Calculated properties

ordered Hf0.5Zr0.5O2 (P-4m2) / MACE-MPA-0 (machine-learned potential) / energy relative to the Pmmn order: -0.250 meV/atom
NiFe (Fmmm) / LAK (remark: doubtful: it includes the strain energy of another functional's geometry) / energy relative to the Pmmn order: -10.80 meV/atom
PtInSn (I-4m2) / WC (remark: doubtful: it includes the strain energy of another functional's geometry) / energy relative to the Pmmn order: -10.12 meV/atom